ordered In0.25Ga0.75Te0.75Se0.25 in P3m1, mercury dopant on a gallium site (site 1 of 3), 1 in 12 | HSE06+D3(BJ) (remark: doubtful) | M_tot per cell 0.500 Bohr magnetons | largest single-site spin moment (m_max) 0.053 Bohr magnetons
KGeF2Cl in P2_1/m | DSH | theoretical energy gap 5.74 eV